Computed values

We ran PBEsol on r2SCAN geometries on Ti on Ni's site in amorphous Ni55W45 (mean over sites) (remark: the same calculation in r2SCAN missed its lab check; a learned potential made the glass; only 1 site gave a value; sites were chosen for an easy hop of the host's atom) and found that its ΔQ relative to Ni self-diffusion (ΔEm − Eb, vacancy mechanism, Eb > 0 for attraction) is -0.71 eV.

When Nb on Ni's site in amorphous Ni55W45 (mean over sites) is calculated with RPBE on r2SCAN geometries (remark: the same calculation in r2SCAN missed its lab check; a learned potential made the glass; only 1 site gave a value; sites were chosen for an easy hop of the host's atom), the ΔQ relative to Ni self-diffusion (ΔEm − Eb, vacancy mechanism, Eb > 0 for attraction) is -0.92 eV.

When W on Ni's site in amorphous Ni55W45 (mean over sites) is calculated with PBEsol on r2SCAN geometries (remark: the same calculation in r2SCAN missed its lab check; a learned potential made the glass; only 1 site gave a value; sites were chosen for an easy hop of the host's atom), the ΔQ relative to Ni self-diffusion (ΔEm − Eb, vacancy mechanism, Eb > 0 for attraction) is -0.19 eV.

We ran r²SCAN on an Ta atom occupying an Ni site in amorphous Ni₅₀Zr₅₀ (averaged over the different sites) (remark: this method missed its lab check; a learned potential made the glass; only 1 site gave a value; sites were chosen for an easy hop of the host's atom) and found that its ΔQ relative to Ni self-diffusion (ΔEm − Eb, vacancy mechanism, Eb > 0 for attraction) is -0.22 eV.